Relaxed structures from a DFT study of an adlayer of NiCp on Ni/Si-terminated NiSi(010) (axes b < a < c)

They can include metastable forms and reference structures, such as a clean host or a free molecule. Learned potentials proposed many of the starting structures, and made any amorphous part.

A slab (C35H35Ni67Si60), relaxed in rev-vdW-DF2 with the first 48 atoms held:
197
Lattice="15.2252 0 0 -4.7476 11.3801 0 0 0 27.5" pbc="T T F"
Ni 6.304 1.151 6
Ni 13.917 1.151 6
Ni 0.941 2.584 6
Ni 8.554 2.584 6
Si 3.21 2.788 6
Si 10.822 2.788 6
Si -1.292 3.429 6
Si 6.32 3.429 6
Ni 2.184 4.944 6
Ni 9.797 4.944 6
Ni 4.434 6.378 6
Ni 12.046 6.378 6
Si -0.91 6.582 6
Si 6.702 6.582 6
Si 2.2 7.222 6
Si 9.813 7.222 6
Ni -1.936 8.738 6
Ni 5.677 8.738 6
Ni 0.314 10.171 6
Ni 7.926 10.171 6
Si 2.582 10.375 6
Si 10.195 10.375 6
Si -1.92 11.015 6
Si 5.693 11.015 6
Si 4.785 0.365 7.682
Si 12.397 0.365 7.682
Si 0.283 1.005 7.682
Si 7.895 1.005 7.682
Ni 2.552 1.209 7.682
Ni 10.164 1.209 7.682
Ni 4.801 2.643 7.682
Ni 12.414 2.643 7.682
Si 0.665 4.158 7.682
Si 8.277 4.158 7.682
Si 3.775 4.798 7.682
Si 11.388 4.798 7.682
Ni -1.569 5.003 7.682
Ni 6.044 5.003 7.682
Ni 0.681 6.436 7.682
Ni 8.294 6.436 7.682
Si 4.157 7.952 7.682
Si 11.77 7.952 7.682
Si -0.345 8.592 7.682
Si 7.268 8.592 7.682
Ni 1.924 8.796 7.682
Ni 9.537 8.796 7.682
Ni -3.439 10.229 7.682
Ni 4.174 10.229 7.682
Si 10.803 2.813 9.33
Si -1.251 3.406 9.304
Ni 2.163 4.926 9.343
Ni 12.044 6.375 9.339
Si -0.907 6.621 9.337
Si 6.699 6.573 9.346
Si 2.193 7.181 9.312
Si 9.825 7.2 9.349
Ni -1.943 8.743 9.342
Si 10.169 10.363 9.324
Ni 13.927 1.138 9.356
Ni 6.287 1.152 9.377
Ni 0.949 2.569 9.385
Ni 8.541 2.572 9.358
Si 3.221 2.737 9.379
Si 6.341 3.423 9.359
Ni 9.767 4.925 9.372
Ni 4.431 6.377 9.361
Ni 5.663 8.704 9.403
Ni 7.917 10.148 9.372
Ni 0.3 10.182 9.373
Si 2.586 10.413 9.365
Si -1.88 11.038 9.357
Si 5.663 10.973 9.356
Ni 12.452 2.696 10.943
Si 3.798 4.798 10.929
Ni -1.573 5.022 10.909
Ni 1.874 8.778 10.899
Ni -3.424 10.216 10.92
Si 12.38 0.427 10.966
Si 0.325 0.935 11.031
Ni 10.19 1.218 10.952
Si 0.598 4.217 11.007
Si 11.39 4.795 11.014
Ni 6.085 4.995 11.025
Ni 8.292 6.399 11.008
Si 11.781 7.934 11.039
Si 7.328 8.527 11.02
Ni 9.599 8.759 11.041
Si 4.811 0.351 11.134
Si 7.88 1.055 11.069
Ni 2.599 1.169 11.122
Ni 4.853 2.658 11.079
Si 8.232 4.114 11.103
Ni 0.646 6.493 11.069
Si 4.055 7.935 11.076
Si -0.411 8.563 11.057
Ni 4.128 10.243 11.078
Ni 2.163 5.018 12.441
Ni 8.013 10.162 12.416
Ni 13.89 1.164 12.49
Ni 0.883 2.585 12.459
Ni 5.65 8.717 12.453
Ni 8.822 2.596 12.643
Si 3.125 2.894 12.617
Ni 9.816 4.891 12.597
Ni 4.417 6.271 12.628
Ni 12.012 6.323 12.594
Ni 0.18 10.054 12.625
Ni 6.299 1.033 12.695
Si 11.062 2.819 12.713
Si -1.224 3.492 12.718
Si 6.691 6.689 12.725
Si 9.883 7.166 12.682
Ni -2.024 8.633 12.659
Si 10.269 10.433 12.731
Si -1.967 10.895 12.744
Si 5.941 10.985 12.655
Si -0.938 6.555 12.768
Si 2.207 7.309 12.81
Si 2.421 10.025 12.781
Si 5.445 4.014 13.013
Ni 8.595 0.251 13.141
Ni 8.365 6.604 14.21
Ni 10.501 1.229 14.257
C 8.087 3.293 14.348
Ni 3.58 4.283 14.29
Ni -1.71 5.061 14.252
C 6.593 3.365 14.412
Ni 1.625 8.8 14.428
Ni -3.408 10.426 14.373
C 6.151 1.932 14.538
C 7.292 1.119 14.738
C 8.507 1.944 14.705
H 8.648 4.147 14.734
H 5.145 1.678 14.877
H 0.089 1.437 15.005
H 1.199 5.543 14.963
H 8.013 9.2 15.09
H 6.312 10.07 15.074
H 7.269 0.143 15.202
H 11.158 3.749 15.221
H -1.042 8.623 15.198
H 6.294 3.962 15.288
H 12.741 0.803 15.357
C 2.085 5.132 15.436
H 11.34 6.435 15.434
H 0.149 11.025 15.433
C 0.594 0.614 15.511
H 2.754 1.23 15.486
H 9.243 1.825 15.541
C 12.025 4.313 15.545
H 3.529 6.857 15.507
C 8.108 8.202 15.501
H 5.991 7.457 15.602
C -0.066 8.802 15.641
C 12.107 5.722 15.691
C 3.317 5.814 15.716
C 7.053 7.27 15.746
H 10.31 8.016 15.711
C 6.148 10.941 15.7
C 1.997 0.499 15.752
C 11.757 0.714 15.819
H 1.459 3.018 15.769
C 2.228 3.779 15.843
C 9.335 7.556 15.821
C 0.57 10.078 15.754
H 13.567 2.713 15.918
C 13.299 3.765 15.91
H 9.385 10.592 16
C 10.45 10.799 16.002
C -1.826 6.043 16.191
C 0.815 7.841 16.201
C 3.554 3.606 16.349
C -1.089 4.835 16.334
C 4.208 4.871 16.29
C 7.645 6.074 16.275
C 9.04 6.246 16.32
H 0.622 6.787 16.312
C 1.81 9.889 16.44
C -2.524 10.641 16.427
H -1.494 7.038 16.453
H 7.128 5.181 16.608
C -3.762 9.981 16.581
H -0.086 4.729 16.734
H 5.204 5.092 16.653
H 9.757 5.512 16.676
C 1.973 8.515 16.69
H 3.971 2.693 16.768
H -1.572 10.283 16.796
H 2.491 10.665 16.771
C 5.222 10.974 16.77
C 11.312 1.426 16.987
H 4.469 10.212 16.956
H 11.315 9.042 17.105
H 2.804 8.058 17.219
H 11.747 2.341 17.379
C 10.23 0.735 17.553
H 9.676 1.044 18.438

A slab (C35H35Ni67Si60), relaxed in rev-vdW-DF2 with the first 48 atoms held:
197
Lattice="15.2252 0 0 -4.7476 11.3801 0 0 0 27.5" pbc="T T F"
Ni 6.304 1.151 6
Ni 13.917 1.151 6
Ni 0.941 2.584 6
Ni 8.554 2.584 6
Si 3.21 2.788 6
Si 10.822 2.788 6
Si -1.292 3.429 6
Si 6.32 3.429 6
Ni 2.184 4.944 6
Ni 9.797 4.944 6
Ni 4.434 6.378 6
Ni 12.046 6.378 6
Si -0.91 6.582 6
Si 6.702 6.582 6
Si 2.2 7.222 6
Si 9.813 7.222 6
Ni -1.936 8.738 6
Ni 5.677 8.738 6
Ni 0.314 10.171 6
Ni 7.926 10.171 6
Si 2.582 10.375 6
Si 10.195 10.375 6
Si -1.92 11.015 6
Si 5.693 11.015 6
Si 4.785 0.365 7.682
Si 12.397 0.365 7.682
Si 0.283 1.005 7.682
Si 7.895 1.005 7.682
Ni 2.552 1.209 7.682
Ni 10.164 1.209 7.682
Ni 4.801 2.643 7.682
Ni 12.414 2.643 7.682
Si 0.665 4.158 7.682
Si 8.277 4.158 7.682
Si 3.775 4.798 7.682
Si 11.388 4.798 7.682
Ni -1.569 5.003 7.682
Ni 6.044 5.003 7.682
Ni 0.681 6.436 7.682
Ni 8.294 6.436 7.682
Si 4.157 7.952 7.682
Si 11.77 7.952 7.682
Si -0.345 8.592 7.682
Si 7.268 8.592 7.682
Ni 1.924 8.796 7.682
Ni 9.537 8.796 7.682
Ni -3.439 10.229 7.682
Ni 4.174 10.229 7.682
Ni 6.274 1.153 9.326
Si 10.788 2.78 9.339
Si -1.267 3.435 9.342
Si 6.308 3.414 9.337
Ni 2.185 4.897 9.346
Si -0.978 6.598 9.284
Si 6.696 6.59 9.342
Si 2.258 7.193 9.291
Ni -1.965 8.753 9.347
Si 2.512 10.398 9.292
Si 5.748 11.045 9.347
Ni 13.923 1.143 9.376
Ni 0.925 2.558 9.379
Ni 8.539 2.58 9.371
Si 3.189 2.731 9.373
Ni 9.792 4.942 9.403
Ni 4.444 6.347 9.352
Ni 12.013 6.378 9.375
Si 9.803 7.233 9.385
Ni 5.702 8.743 9.369
Ni 0.262 10.178 9.393
Ni 7.946 10.17 9.354
Si 10.208 10.384 9.366
Si -1.969 11.038 9.418
Ni 0.69 6.411 10.81
Ni 4.171 10.241 10.85
Ni 12.423 2.672 10.915
Si 12.376 0.385 11.035
Si 7.911 0.968 10.992
Ni 4.791 2.648 11.047
Si 0.624 4.141 11.037
Si 8.26 4.155 11.044
Si 3.761 4.784 11.029
Ni -1.538 5.036 11.043
Ni 6.034 4.966 11.013
Si 4.106 7.962 10.966
Si -0.348 8.504 11.001
Ni 1.927 8.759 10.959
Si 4.834 0.396 11.087
Si 0.242 1.059 11.145
Ni 10.224 1.181 11.103
Si 11.451 4.801 11.068
Ni 8.239 6.453 11.059
Si 11.857 7.996 11.064
Si 7.297 8.672 11.088
Ni 9.548 8.82 11.08
Ni -3.493 10.29 11.106
Ni 2.55 1.181 11.175
Ni 8.632 2.511 12.535
Ni 9.795 4.853 12.525
Ni 4.274 6.38 12.532
Ni 5.569 8.759 12.475
Ni 0.366 10.072 12.471
Ni 13.751 1.26 12.65
Si 6.465 3.329 12.61
Ni 2.104 4.943 12.563
Si 6.519 6.67 12.56
Si 9.826 7.056 12.584
Si 2.141 7.214 12.612
Si 2.64 10.316 12.591
Ni 6.402 1.042 12.665
Ni 0.834 2.643 12.668
Si 3.166 2.94 12.666
Ni 12.093 6.389 12.686
Si -0.709 6.547 12.707
Ni -1.802 8.622 12.689
Ni 7.569 10.317 12.736
Si 9.843 10.584 12.701
Si -1.757 10.897 12.738
Si 10.947 2.861 12.752
Si -1.312 3.546 12.789
Si 5.225 11.083 12.882
Ni 11.035 8.812 13.205
Ni 5.772 5.001 13.886
Ni 2.549 1.294 14.016
Ni 0.89 6.486 14.285
Ni 12.532 2.765 14.357
H 5.82 1.46 14.484
H 7.8 7.817 14.534
Ni 3.557 11.092 14.479
Ni 5.738 9.81 14.648
H -2.291 5.881 14.848
C -2.891 8.057 14.779
H -1.888 8.512 14.801
C 12.128 6.616 14.867
C 6.635 0.937 15.022
H 0.517 2.928 15.175
H 8.287 4.644 15.162
C 7.137 8.369 15.195
H 0.239 0.264 15.339
H 8.205 2.511 15.347
C 11.153 8.686 15.311
C 1.298 2.221 15.44
H 5.334 7.041 15.383
H 2.609 8.423 15.433
H 0.883 10.359 15.414
C 1.154 0.812 15.538
H 10.902 0.791 15.458
H 5.954 3.219 15.484
C 10.871 6.411 15.506
C 7.822 1.523 15.574
C 1.707 11.03 15.636
C 2.671 2.545 15.717
H 3.102 3.541 15.707
C 6.109 4.276 15.726
H 10.412 5.448 15.703
C 1.922 7.628 15.715
C 5.862 7.947 15.667
H 11.097 9.715 15.652
H 8.428 10.111 15.745
C 11.552 1.599 15.772
H 3.274 5.842 15.768
C 10.291 7.643 15.782
C 2.439 0.259 15.853
H 10.152 3.356 15.869
C 7.466 4.825 15.859
C 2.274 6.249 15.891
H -0.064 8.665 15.929
C 7.487 9.588 15.871
H 13.547 0.607 16.012
C 3.368 1.337 15.994
C 12.944 1.504 16.048
C 11.162 2.967 15.967
C 0.523 7.752 15.959
H -2.088 10.588 16.023
H 4.409 1.25 16.289
C 1.101 5.535 16.255
C 0.017 6.456 16.282
H 9.339 7.803 16.278
C 13.41 2.801 16.399
C 12.311 3.699 16.364
C 8.366 0.599 16.494
H 1.044 4.482 16.502
C 2.758 10.832 16.548
H 12.339 4.747 16.637
H -1.01 6.23 16.555
C 5.413 8.915 16.597
H -0.808 3.054 16.711
C 6.42 9.925 16.736
C 5.377 4.779 16.883
C 7.504 5.623 16.984
H 9.255 0.76 17.096
H 4.372 4.48 17.171
H 4.491 8.848 17.163
H 2.869 9.974 17.201
H 8.361 6.192 17.343
H 6.382 10.784 17.4
C 6.22 5.577 17.625
H 5.965 6.084 18.556

A slab (C35H35Ni67Si60), relaxed in rev-vdW-DF2 with the first 48 atoms held:
197
Lattice="15.2252 0 0 -4.7476 11.3801 0 0 0 27.5" pbc="T T F"
Ni 6.304 1.151 6
Ni 13.917 1.151 6
Ni 0.941 2.584 6
Ni 8.554 2.584 6
Si 3.21 2.788 6
Si 10.822 2.788 6
Si -1.292 3.429 6
Si 6.32 3.429 6
Ni 2.184 4.944 6
Ni 9.797 4.944 6
Ni 4.434 6.378 6
Ni 12.046 6.378 6
Si -0.91 6.582 6
Si 6.702 6.582 6
Si 2.2 7.222 6
Si 9.813 7.222 6
Ni -1.936 8.738 6
Ni 5.677 8.738 6
Ni 0.314 10.171 6
Ni 7.926 10.171 6
Si 2.582 10.375 6
Si 10.195 10.375 6
Si -1.92 11.015 6
Si 5.693 11.015 6
Si 4.785 0.365 7.682
Si 12.397 0.365 7.682
Si 0.283 1.005 7.682
Si 7.895 1.005 7.682
Ni 2.552 1.209 7.682
Ni 10.164 1.209 7.682
Ni 4.801 2.643 7.682
Ni 12.414 2.643 7.682
Si 0.665 4.158 7.682
Si 8.277 4.158 7.682
Si 3.775 4.798 7.682
Si 11.388 4.798 7.682
Ni -1.569 5.003 7.682
Ni 6.044 5.003 7.682
Ni 0.681 6.436 7.682
Ni 8.294 6.436 7.682
Si 4.157 7.952 7.682
Si 11.77 7.952 7.682
Si -0.345 8.592 7.682
Si 7.268 8.592 7.682
Ni 1.924 8.796 7.682
Ni 9.537 8.796 7.682
Ni -3.439 10.229 7.682
Ni 4.174 10.229 7.682
Si 10.774 2.772 9.341
Si -1.24 3.378 9.282
Ni 2.165 4.943 9.322
Ni 12.049 6.383 9.326
Si -0.895 6.635 9.325
Si 2.199 7.203 9.33
Ni -1.928 8.745 9.331
Si 10.155 10.36 9.31
Si -1.854 11.047 9.35
Ni 13.92 1.116 9.365
Ni 6.29 1.155 9.368
Ni 0.967 2.567 9.37
Ni 8.513 2.569 9.39
Si 3.235 2.755 9.381
Si 6.303 3.428 9.367
Ni 9.754 4.925 9.369
Ni 4.422 6.391 9.376
Si 6.695 6.589 9.352
Si 9.807 7.195 9.351
Ni 5.656 8.709 9.391
Ni 7.903 10.135 9.376
Ni 0.317 10.186 9.404
Si 2.599 10.395 9.379
Si 5.656 10.98 9.369
Ni -1.552 5.015 10.843
Ni 12.453 2.662 10.913
Si 11.428 4.797 10.949
Ni -3.399 10.208 10.863
Si 12.337 0.385 10.992
Si 0.369 0.931 10.992
Ni 10.176 1.161 11.036
Si 0.626 4.217 10.982
Si 3.736 4.828 10.959
Ni 6.023 5.027 11.02
Ni 8.251 6.438 11.045
Si 11.812 7.94 11.025
Ni 1.907 8.778 10.953
Ni 9.585 8.756 11.024
Si 4.846 0.401 11.146
Si 7.87 0.962 11.068
Ni 2.627 1.192 11.111
Ni 4.837 2.692 11.117
Si 8.152 4.159 11.06
Ni 0.657 6.484 11.063
Si 4.111 7.938 11.136
Si -0.389 8.545 11.056
Si 7.253 8.566 11.078
Ni 4.141 10.219 11.096
Ni 13.919 1.145 12.407
Ni 0.894 2.584 12.437
Ni 8.061 10.169 12.445
Ni 8.68 2.583 12.545
Si 10.888 2.877 12.502
Ni 9.79 4.899 12.471
Ni 2.112 5.014 12.51
Si -1.226 3.459 12.606
Ni 12.063 6.284 12.559
Si 9.968 7.153 12.588
Ni 0.215 10.076 12.568
Ni 6.366 1 12.74
Si 3.113 2.918 12.682
Ni 4.371 6.274 12.693
Si 6.644 6.681 12.735
Ni -1.988 8.604 12.654
Ni 5.625 8.729 12.667
Si 10.305 10.431 12.66
Si -1.951 10.882 12.693
Si -0.908 6.451 12.8
Si 2.165 7.298 12.832
Si 2.47 10.052 12.878
Si 6.05 10.961 12.919
Si 5.373 4.075 13.029
Ni 8.721 0.256 13.207
Ni 8.465 6.489 14.053
Ni -1.714 4.892 14.241
C 7.992 3.291 14.265
Ni -3.429 10.541 14.316
C 6.509 3.39 14.4
Ni 3.547 4.343 14.374
Ni 1.415 8.796 14.379
C 8.396 1.948 14.589
C 6.05 1.967 14.564
H 8.588 4.14 14.599
H 0.874 1.875 14.697
C 7.177 1.148 14.764
H 5.034 1.721 14.868
H 12.618 2.268 14.924
H 8.266 9.069 14.902
H 10.863 4.316 15.03
H -1.408 8.709 14.967
Ni 5.448 10.478 14.973
H 9.33 1.739 15.098
H 7.158 0.172 15.232
H 14.072 0.21 15.271
C 0.951 0.958 15.284
H 6.271 3.995 15.288
C 8.373 8.07 15.32
H -0.08 11.041 15.345
C 12.805 3.25 15.357
C 11.866 4.322 15.442
H 1.117 5.306 15.352
H 3.298 6.964 15.436
C -0.433 8.829 15.437
H 6.245 7.38 15.467
H 10.59 7.801 15.494
C 15.105 0.068 15.582
C 7.3 7.16 15.603
C 9.591 7.396 15.638
C 2.109 5.064 15.715
C 3.259 5.924 15.741
C 0.259 10.059 15.651
C 2.143 0.4 15.839
H 3.124 0.866 15.812
H 0.112 6.748 15.927
C -1.211 3.667 16.003
C 0.368 7.792 15.967
H -0.327 3.055 16.146
C 12.508 5.408 16.11
C 2.519 3.782 16.17
C 4.359 5.165 16.216
C 7.867 5.981 16.192
C 9.262 6.124 16.207
H 11.005 1.509 16.336
H 1.886 2.912 16.296
H 12.079 6.38 16.334
H 5.358 5.553 16.369
C 1.449 9.771 16.384
C 10.882 10.362 16.353
C 10.711 0.477 16.515
C 3.916 3.834 16.459
C -1.407 4.983 16.478
C -2.952 10.564 16.506
H 7.922 10.761 16.452
H 7.331 5.119 16.578
H 9.962 5.396 16.601
C 1.525 8.374 16.569
C 6.845 10.734 16.569
C 9.402 0.012 16.831
H 4.521 3.015 16.843
H 10.304 9.547 16.776
H 2.154 10.496 16.772
H 8.516 0.635 16.91
C 6.074 9.595 16.937
H -2.264 9.914 17.041
H -0.702 5.547 17.079
H 2.293 7.839 17.118
H 6.463 8.609 17.15
C 4.726 9.996 17.082
H 3.908 9.344 17.368

A slab (C40H40Ni68Si60), relaxed in rev-vdW-DF2 with the first 48 atoms held:
208
Lattice="15.2252 0 0 -4.7476 11.3801 0 0 0 27.5" pbc="T T F"
Ni 6.304 1.151 6
Ni 13.917 1.151 6
Ni 0.941 2.584 6
Ni 8.554 2.584 6
Si 3.21 2.788 6
Si 10.822 2.788 6
Si -1.292 3.429 6
Si 6.32 3.429 6
Ni 2.184 4.944 6
Ni 9.797 4.944 6
Ni 4.434 6.378 6
Ni 12.046 6.378 6
Si -0.91 6.582 6
Si 6.702 6.582 6
Si 2.2 7.222 6
Si 9.813 7.222 6
Ni -1.936 8.738 6
Ni 5.677 8.738 6
Ni 0.314 10.171 6
Ni 7.926 10.171 6
Si 2.582 10.375 6
Si 10.195 10.375 6
Si -1.92 11.015 6
Si 5.693 11.015 6
Si 4.785 0.365 7.682
Si 12.397 0.365 7.682
Si 0.283 1.005 7.682
Si 7.895 1.005 7.682
Ni 2.552 1.209 7.682
Ni 10.164 1.209 7.682
Ni 4.801 2.643 7.682
Ni 12.414 2.643 7.682
Si 0.665 4.158 7.682
Si 8.277 4.158 7.682
Si 3.775 4.798 7.682
Si 11.388 4.798 7.682
Ni -1.569 5.003 7.682
Ni 6.044 5.003 7.682
Ni 0.681 6.436 7.682
Ni 8.294 6.436 7.682
Si 4.157 7.952 7.682
Si 11.77 7.952 7.682
Si -0.345 8.592 7.682
Si 7.268 8.592 7.682
Ni 1.924 8.796 7.682
Ni 9.537 8.796 7.682
Ni -3.439 10.229 7.682
Ni 4.174 10.229 7.682
Ni 13.889 1.188 9.332
Si 6.632 6.571 9.323
Si 9.841 7.215 9.322
Ni 5.656 8.716 9.341
Si 2.559 10.355 9.318
Si 10.124 10.371 9.277
Si -1.836 10.986 9.309
Si 5.711 11.025 9.338
Ni 6.294 1.133 9.363
Ni 0.941 2.619 9.385
Ni 8.538 2.566 9.388
Si 3.221 2.796 9.377
Si 10.804 2.784 9.366
Si 6.28 3.421 9.391
Si -1.325 3.486 9.391
Ni 9.802 4.944 9.383
Ni 2.172 4.954 9.377
Ni 4.382 6.373 9.387
Ni 12.064 6.375 9.352
Si -0.886 6.566 9.385
Si 2.151 7.25 9.392
Ni -1.902 8.703 9.393
Ni 0.325 10.128 9.358
Ni 7.886 10.14 9.377
Si 0.346 0.898 10.845
Ni -3.433 10.199 10.831
Si 12.321 0.426 10.946
Ni 8.255 6.468 10.897
Ni 4.205 10.211 10.9
Si 7.896 0.871 11.02
Ni 2.61 1.123 10.996
Si 0.613 4.208 11.046
Si 8.2 4.187 10.977
Si 11.764 7.955 11.02
Ni 9.521 8.783 11.005
Si 4.851 0.315 11.07
Ni 10.155 1.168 11.085
Ni 4.8 2.623 11.083
Ni 12.396 2.731 11.057
Si 3.776 4.833 11.071
Si 11.408 4.915 11.094
Ni 6.067 4.997 11.125
Ni 0.654 6.492 11.145
Si 4.168 7.961 11.062
Si 7.227 8.55 11.055
Ni 1.941 8.852 11.12
Ni -1.548 5.058 11.173
Si -0.328 8.697 11.167
Ni 13.955 1.067 12.361
Ni 0.812 2.408 12.412
Ni 8.507 2.521 12.436
Si 10.631 3.038 12.519
Ni 9.612 5.012 12.529
Ni 7.843 10.215 12.469
Si 2.953 2.76 12.553
Ni 2.084 4.83 12.642
Si 2.327 7.176 12.601
Si 9.835 7.24 12.613
Ni 5.652 8.695 12.636
Ni -2.045 8.848 12.625
Si 10.13 10.374 12.554
Ni 6.431 1.015 12.673
Si -1.253 3.32 12.693
Ni 4.543 6.402 12.668
Ni 11.986 6.481 12.655
Si 6.486 3.284 12.792
Si 6.834 6.666 12.834
Si -0.997 6.776 12.767
Ni 0.413 10.225 12.767
Si 2.798 10.312 12.816
Si 5.56 10.913 12.88
Si -2.548 11.06 12.853
Ni 11.707 1.266 13.174
Ni 4.047 1.003 13.269
Ni 4.504 4.137 13.283
Ni 0.393 0.381 14.09
Ni 8.55 6.677 14.292
C 2.449 6.924 14.49
Ni 4.302 10.046 14.493
C 13.473 3.32 14.579
H 0.533 5.691 14.562
C 1.619 5.678 14.563
C 3.866 6.404 14.647
H 0.319 10.073 14.641
H 12.465 5.324 14.66
Ni -1.462 7.6 14.749
C 0.273 11.203 14.693
C 12.87 1.953 14.806
Ni 5.667 2.561 14.761
C 12.358 4.246 14.795
C 2.415 4.582 14.877
H 10.46 8.743 14.887
C 3.812 4.994 14.982
C 11.498 2.131 15.101
H -0.83 3.51 15.147
C 11.21 3.562 15.076
H 6.911 4.658 15.122
H 4.635 7.031 15.08
H 2.17 7.771 15.121
H 7.167 0.302 15.184
H 13.457 1.106 15.161
H 2.042 3.598 15.156
C 3.812 0.414 15.27
C 6.125 0.557 15.317
H 8.64 2.619 15.325
H 10.235 4.001 15.276
C 9.774 8.02 15.324
H -1.891 11.29 15.294
H 7.874 9.168 15.462
H 10.862 1.41 15.602
H 11.076 6.233 15.624
H 4.474 4.551 15.727
C 8.414 8.252 15.672
H 1.816 1.749 15.778
C 10.113 6.696 15.764
H 6.017 8.207 15.772
H 6.677 10.82 15.782
C 6.86 3.871 15.883
H -3.463 10.449 15.946
C 5.36 9.02 16.037
C 5.697 10.408 16.008
C 8.048 3.057 16.128
C -4.172 11.265 16.096
C 0.912 1.292 16.16
C 4.2 1.352 16.273
C 7.933 7.077 16.337
H 0.859 8.453 16.33
C 5.606 1.353 16.384
C 8.992 6.132 16.405
C -0.161 8.091 16.411
C 4.532 11.14 16.385
H 9.176 0.833 16.474
H 0.059 5.854 16.509
C -0.583 6.728 16.495
C 4.015 8.901 16.466
C -1.314 8.905 16.571
H -1.318 9.985 16.631
C -1.99 6.717 16.703
H 3.485 7.977 16.665
C -2.442 8.061 16.734
C 3.503 10.203 16.669
H 6.957 6.923 16.784
H 3.521 1.873 16.946
H 8.94 5.153 16.867
H 12.638 5.825 16.866
H -3.462 8.389 16.907
C 9.881 11.092 16.922
C -0.027 1.921 16.995
H 2.503 10.443 17.02
H 9.391 10.142 17.121
H 6.171 1.795 17.196
H -0.047 2.982 17.246
C 6.369 4.237 17.211
H 5.527 4.896 17.423
C 14.282 0.944 17.468
C 8.224 2.917 17.487
H 8.996 2.34 17.995
H 13.437 1.135 18.128
C 7.186 3.664 18.16
H 7.077 3.753 19.24
